{"compound": "ScCuIn2", "space_group": "#63", "method": "r²SCAN", "mean atomic volume [Å^3/atom]": 19.7}
{"compound": "CaRu2Ge2", "space_group": "I4/mmm", "method": "r²SCAN", "crystal density [g/cm^3]": 7.13, "E_compound − E_competing phases [meV/atom]": -78, "atomisation energy per atom [eV atom⁻¹]": 5.05, "density of states at the Fermi level [per eV per atom]": 0.38}
{"compound": "V5Pt", "space_group": "#12", "method": "r²SCAN", "shear modulus of elasticity [GPa]": 82, "Young modulus [GPa]": 220}
{"compound": "CaNi2Al5", "space_group": "Immm", "method": "r²SCAN", "magnetic moment [Bohr magnetons per atom]": 0.00}
{"compound": "Ti6Pb2O", "space_group": "#164", "method": "r²SCAN", "ΔEf [eV atom⁻¹]": -0.76}
{"compound": "MgCu4In", "space_group": "#216", "method": "r²SCAN", "shear modulus of elasticity [GPa]": 39, "Young modulus [GPa]": 104}
{"compound": "MnN", "space_group": "#216", "method": "r²SCAN", "crystal density [g/cm^3]": 5.21, "E_compound − E_competing phases [meV/atom]": 152, "atomisation energy per atom [eV atom⁻¹]": 4.44, "density of states at the Fermi level [per eV per atom]": 0.69}
{"compound": "CuGeAsTe", "space_group": "#160", "system": "neutral V_Ge center", "method": "r2SCAN+rVV10", "M_tot(with vacancy) − M_tot(pristine) [μB]": 0.00}
{"compound": "CaIrIn2", "space_group": "Cmcm", "method": "r²SCAN", "magnetic moment [Bohr magnetons per atom]": 0.00}
{"compound": "PbTi3O7(100) surface", "space_group": "#11", "method": "r²SCAN", "remark": "about 0.7 eV more on a face of like energy", "χ (semilocal DFT) [eV]": 3.20, "semilocal IP [eV]": 5.56}
{"compound": "Cd3ClF5", "space_group": "#10", "method": "r2SCAN+rVV10", "theoretical band gap [eV]": 3.11}
{"compound": "Sc3Hf2N4", "space_group": "C2/m", "system": "neutral N vacancy, N-rich", "method": "r²SCAN", "defect formation enthalpy ΔHf [eV]": 4.55}
{"compound": "Hf4RhCu", "space_group": "#123", "method": "r2SCAN+rVV10", "bulk modulus B [GPa]": 144}
{"compound": "Heusler ScNi2Sn", "space_group": "#225", "method": "r²SCAN", "bulk modulus B [GPa]": 142}
{"compound": "BaSeO3", "space_group": "#11", "method": "r²SCAN", "mean atomic volume [Å^3/atom]": 17.5}
{"compound": "RhTe2", "space_group": "Pa-3", "method": "r2SCAN+rVV10", "ΔEf [eV atom⁻¹]": -0.45}
{"compound": "Ba3IrO5", "space_group": "#71", "method": "r²SCAN", "shear modulus of elasticity [GPa]": 41, "Young modulus [GPa]": 110}
{"compound": "C2Te2F6", "space_group": "#14", "method": "r2SCAN+rVV10", "crystal density [g/cm^3]": 3.63, "E_compound − E_competing phases [meV/atom]": 409, "atomisation energy per atom [eV atom⁻¹]": 3.87}
{"compound": "CuIn5Te8", "space_group": "#5", "method": "r2SCAN+rVV10", "mean atomic volume [Å^3/atom]": 34.1}
{"compound": "AgZn2AlSe4", "space_group": "#82", "method": "HSE", "theoretical band gap [eV]": 2.10}
{"compound": "ScPtSi", "space_group": "#62", "method": "r²SCAN", "mean atomic volume [Å^3/atom]": 16.6}
{"compound": "Zr5Sn3H", "space_group": "#193", "method": "r²SCAN", "mean atomic volume [Å^3/atom]": 20.4}
{"compound": "A-site-ordered perovskite LaCu3Cr4O12", "method": "r2SCANh", "theoretical smallest direct gap [eV]": 1.51, "theoretical SOC-corrected band gap [eV]": 1.36, "crystal density [g/cm^3]": 6.24, "E_compound − E_competing phases [meV/atom]": 8}
{"compound": "Th2C2Te", "space_group": "#12", "method": "a search for surface states (r2SCAN, from the crystal's gap and with no slab)", "remark": "with no slab calculated", "surface band gap (semilocal DFT) [eV]": 0.00}